DFT results

r²SCAN+rVV10 predicts that O3 on hydroxylated α-Al2O3(1-102) (4.1 terminal OH, 4.1 bridging OH per nm²) (coverage 0.82 per nm², intact) has an E_def(surface) of 0.28 eV, an adsorbate deformation energy of 0.13 eV, an interaction energy between the deformed adsorbate and the deformed surface of -1.47 eV, a ΔE_c,nl on adsorption (nonlocal dispersion term) of -0.23 eV, a change in zero-point energy upon adsorption of 0.07 eV and a highest harmonic vibrational frequency of the adsorbate of 1272 cm⁻¹.
r²SCAN+rVV10 predicts that SiH(NMe2)3 adsorbed on fluorinated rutile TiO2(110), with 5.2 terminal F and 5.2 bridging F per nm² (coverage 0.87 per nm², intact) (remark: the gap nearly closes, so it's sensitive to the cell and method; the surface is metastable, as it has a lower form; at best metastable, as a reacted form is lower in r2SCAN+rVV10) has an E_def(surface) of 0.29 eV, an adsorbate deformation energy of 0.13 eV, an interaction energy between the deformed adsorbate and the deformed surface of -1.63 eV and a ΔE_c,nl on adsorption (nonlocal dispersion term) of -0.50 eV.
r²SCAN+rVV10 gives AsH3 adsorbed on hydroxylated bixbyite Y2O3(111) with 3.1 × 10¹⁴ bridging OH per cm² (coverage 0.52 per nm², intact) an E_def(surface) of 0.01 eV, an adsorbate deformation energy of 0.00 eV, an interaction energy between the deformed adsorbate and the deformed surface of -0.47 eV, a ΔE_c,nl on adsorption (nonlocal dispersion term) of -0.21 eV, a change in zero-point energy upon adsorption of 0.04 eV and a highest harmonic vibrational frequency of the adsorbate of 2191 cm⁻¹.
r²SCAN+rVV10 predicts that ZnEt2 adsorbed on Ge(111), with one Cl on each top Ge atom (coverage 0.80 per nm², intact) (remark: at best metastable, as a reacted form is lower in r2SCAN+rVV10) has an E_def(surface) of 0.00 eV, an adsorbate deformation energy of 0.00 eV, an interaction energy between the deformed adsorbate and the deformed surface of -0.40 eV and a ΔE_c,nl on adsorption (nonlocal dispersion term) of -0.27 eV.